{"formula": "amorphous InGaZnO4", "case": "O atom (bonded to 2 Ga and 2 Zn; 3.02 Å from the defect) at an O vacancy (charge +2; the missing O was bonded to 1 In, 2 Ga and 1 Zn; nearest metals In at 2.3 Å, Zn at 2.3 Å, Ga at 2.4 Å, Ga at 2.7 Å and Ga at 2.9 Å)", "xc": "LAK on r²SCAN geometries", "remark": "such values missed their lab check; a learned potential made the glass; includes a lasting rearrangement of the glass", "quadrupole coupling C_Q of ¹⁷O [MHz]": -2.06}
{"formula": "a-InGaZnO (In:Ga:Zn = 10:1:1)", "case": "O atom (bonded to 2 In and 1 Ga at 1.87 to 2.22 Å), defect-free, quenched sample 1", "xc": "r²SCAN with semicore states", "remark": "such values missed their lab check; a learned potential made the glass", "quadrupole coupling C_Q of ¹⁷O [MHz]": 6.59}
{"formula": "amorphous In-Ga-Zn oxide (In:Ga:Zn = 5:1:6)", "case": "O atom (bonded to 2 In and 2 Zn; 3.76 Å from the defect) at interstitial H (charge +1; as a hydroxyl; nearest metals Zn at 2.6 Å, In at 2.7 Å, In at 2.7 Å, In at 2.9 Å and Zn at 2.9 Å)", "xc": "HSE06 on r²SCAN geometries", "remark": "such values missed their lab check; a learned potential made the glass", "quadrupole coupling C_Q of ¹⁷O [MHz]": 2.78}
{"formula": "a-InGaZnO (In:Ga:Zn = 1:1:2)", "case": "O atom (bonded to 2 In, 1 Ga and 1 Zn; 2.99 Å from the defect) at an O vacancy (charge +2; the missing O was bonded to 1 In, 1 Ga and 2 Zn; nearest metals Zn at 2.4 Å, Zn at 2.4 Å, Ga at 2.6 Å, Zn at 3.3 Å and Ga at 3.4 Å)", "xc": "HSE06 on r²SCAN geometries", "remark": "such values missed their lab check; a learned potential made the glass; includes a lasting rearrangement of the glass", "quadrupole coupling C_Q of ¹⁷O [MHz]": -3.90}
{"formula": "a-InGaZnO (In:Ga:Zn = 2:1:2)", "case": "O atom (of a hydroxyl; neighbours Zn at 2.04 Å (which has 4 O), In at 2.23 Å (5 O), In at 2.41 Å (4 O); H at 0.984 Å; 0.98 Å from the defect) at interstitial H (charge -1; as a hydroxyl; nearest metals Zn at 2.6 Å, In at 2.7 Å, In at 2.7 Å, Zn at 2.9 Å and In at 2.9 Å)", "xc": "DFT-r2SCAN", "remark": "such values missed their lab check; a learned potential made the glass; it may ionize in a larger cell; metals trap two of the electrons, and in HSE06 such forms are almost never as stable as charge +1", "quadrupole coupling C_Q of ¹⁷O [MHz]": -5.62, "field-gradient asymmetry η": 0.29}
{"formula": "amorphous form of In2O3", "case": "O atom (bonded to 4 In at 2.12 to 2.57 Å), defect-free, quenched sample 4", "xc": "DFT-r2SCAN", "remark": "such values missed their lab check; a learned potential made the glass", "quadrupole coupling C_Q of ¹⁷O [MHz]": 2.22, "field-gradient asymmetry η": 0.30}
{"formula": "a-InGaZnO (In:Ga:Zn = 4:2:3)", "case": "O atom (bonded to 2 In and 1 Ga; to 2 In, 1 Ga and 1 Zn without the defect; 3.98 Å from the defect) at interstitial H (charge +1; as a hydroxyl; nearest metals Zn at 2.5 Å, In at 2.6 Å, In at 2.9 Å, In at 3.1 Å and Ga at 3.2 Å)", "xc": "HSE06 on r²SCAN geometries", "remark": "such values missed their lab check; a learned potential made the glass", "quadrupole coupling C_Q of ¹⁷O [MHz]": 5.17}
{"formula": "a-InGaZnO (In:Ga:Zn = 1:1:4)", "case": "O atom (bonded to 1 In and 3 Zn; 3.08 Å from the defect) at interstitial H (charge +1; as a hydroxyl; nearest metals Zn at 2.3 Å, Ga at 2.5 Å, Zn at 2.5 Å, In at 2.6 Å and Zn at 2.9 Å)", "xc": "DFT-r2SCAN", "remark": "such values missed their lab check; a learned potential made the glass; includes a lasting rearrangement of the glass", "quadrupole coupling C_Q of ¹⁷O [MHz]": -3.11, "field-gradient asymmetry η": 0.53}
{"formula": "a-InGaZnO (In:Ga:Zn = 3:1:2)", "case": "O atom (bonded to 3 In and 1 Zn; 3.17 Å from the defect) at an O vacancy holding one H (charge +1; as H on metal; the missing O was bonded to 4 In; nearest metals In at 2.1 Å, In at 2.3 Å, In at 2.3 Å, In at 2.5 Å and Ga at 3.5 Å)", "xc": "HSE06 on r²SCAN geometries", "remark": "such values missed their lab check; a learned potential made the glass", "quadrupole coupling C_Q of ¹⁷O [MHz]": -2.02}
{"formula": "amorphous In-Ga-Zn oxide (In:Ga:Zn = 3:1:1)", "case": "O atom (bonded to 3 In and 1 Ga at 1.87 to 2.30 Å), defect-free, quenched sample 3", "xc": "LAK on r²SCAN geometries", "remark": "such values missed their lab check; a learned potential made the glass", "quadrupole coupling C_Q of ¹⁷O [MHz]": 2.61}
{"formula": "amorphous In-Ga oxide (In:Ga = 3:1)", "case": "O atom (bonded to 2 In and 2 Ga; 3.39 Å from the defect) at interstitial H (charge +1; as a hydroxyl; nearest metals In at 2.5 Å, In at 2.7 Å, In at 2.7 Å, Ga at 2.8 Å and Ga at 2.9 Å)", "xc": "HSE06 on r²SCAN geometries", "remark": "such values missed their lab check; a learned potential made the glass; includes a lasting rearrangement of the glass", "quadrupole coupling C_Q of ¹⁷O [MHz]": -3.34}
{"formula": "a-InGaZnO (In:Ga:Zn = 5:1:3)", "case": "O atom (neighbours Zn at 1.88 Å (which has 3 O), Zn at 2.05 Å (5 O), In at 2.07 Å (4 O); H at 2.26 Å; 2.26 Å from the defect) at an O vacancy holding one H (charge -1; as H on metal; the missing O was bonded to 1 Ga and 2 Zn; nearest metals In at 1.6 Å, In at 1.8 Å, Zn at 1.9 Å, Zn at 3.5 Å and In at 3.6 Å)", "xc": "HSE06 on r²SCAN geometries", "remark": "such values missed their lab check; a learned potential made the glass; it may ionize in a larger cell; metals trap two of the electrons, and in HSE06 such forms are almost never as stable as charge +1", "quadrupole coupling C_Q of ¹⁷O [MHz]": 5.03, "field-gradient asymmetry η": 0.54}